Computed values

Within r2SCAN, Fe₂ThSiC (No. 63) is found to have a G-modulus of 89.8 GPa, a tensile modulus of 223 GPa, a Poisson's coefficient ν of 0.24, a mass density of 8.57 g/cm³, an inverse volume compressibility of 144 GPa and an A^U of 0.27.
Within r2SCAN, Sr2IrPdGa4 (Amm2) is found to have a G-modulus of 27.5 GPa, a tensile modulus of 71.9 GPa, a Poisson's coefficient ν of 0.30, a mass density of 7.23 g/cm³, an inverse volume compressibility of 58.6 GPa and an A^U of 1.1.
Within r2SCAN+rVV10, Pb15TiO17 (Pmm2) is found to have a G-modulus of 21.8 GPa, a tensile modulus of 55.2 GPa, a Poisson's coefficient ν of 0.27, a mass density of 9.25 g/cm³, an inverse volume compressibility of 29.1 GPa and an A^U of 5.1.
Ni₄Y₃P₄ (No. 71) was studied in r2SCAN, where its G-modulus equals 90.4 GPa, its tensile modulus equals 224 GPa, its Poisson's coefficient ν equals 0.24, its mass density equals 6.11 g/cm³, its inverse volume compressibility equals 141 GPa and its A^U equals 0.11.
Within r2SCAN+rVV10, HgAsF₇ (No. 14) is found to have a G-modulus of 5.4 GPa, a tensile modulus of 14.6 GPa, a Poisson's coefficient ν of 0.36, a mass density of 5.39 g/cm³, an inverse volume compressibility of 12.7 GPa and an A^U of 6.6.
Within r2SCAN, Sc2MgZr3 (Cmcm) is found to have a G-modulus of 32.9 GPa, a tensile modulus of 84.9 GPa, a Poisson's coefficient ν of 0.29, a mass density of 4.54 g/cm³, an inverse volume compressibility of 67.6 GPa and an A^U of 1.7.
Within r2SCAN, Rh₄MgSc₃ (No. 166) is found to have a G-modulus of 64.5 GPa, a tensile modulus of 169 GPa, a Poisson's coefficient ν of 0.31, a mass density of 7.38 g/cm³, an inverse volume compressibility of 144 GPa and an A^U of 0.06.
Ti₂HfMg₃N₆ (No. 12) was studied in r2SCAN, where its G-modulus equals 158 GPa, its tensile modulus equals 379 GPa, its Poisson's coefficient ν equals 0.20, its mass density equals 5.81 g/cm³, its inverse volume compressibility equals 208 GPa and its A^U equals 0.35.